Simulation summary

Compound	Symmetry	Method	Result
NiPt2Zn	#123	DFT (r2SCAN)	site moments (Ni) 0.90 μB; site moments (Pt) 0.20 μB
Y8BiSb5	#82	r²SCAN+rVV10	site moments (Bi) -0.03 μB
CoRhPt	#107	DFT (r2SCAN)	site moments (Co) 2.29 μB; site moments (Rh) 0.94 μB; site moments (Pt) 0.38 μB
Bi2CoRhO6	#14	r²SCAN+U	site moments (Co) 2.55 μB; site moments (Rh) -0.30 μB
CsCuAm2Se4	#63	r²SCAN+rVV10	site moments (Cu) -0.17 μB; site moments (Am) 6.07 μB
EuBr2·6H2O	#150	r²SCAN+rVV10	site moments (Eu) 6.78 μB
Ac2MnN4	#11	DFT (r2SCAN)	site moments (Mn) 0.81 μB
KMnHfS3	Cmcm	DFT (r2SCAN)	site moments (Mn) 3.67 μB; site moments (Hf) -0.18 μB
CoPd2	I4/mmm	DFT (r2SCAN)	site moments (Co) 2.25 μB; site moments (Pd) 0.31 μB
Ta3V7Si6	#189	DFT (r2SCAN)	site moments (Ta) 0.04 μB
K2U2SnSe6	#12	r²SCAN+rVV10	site moments (U) 2.06 μB
Eu2Cu(SO4)2(TeO3)2	#2	r²SCAN+U	site moments (Eu) 5.99 μB; site moments (Cu) 0.71 μB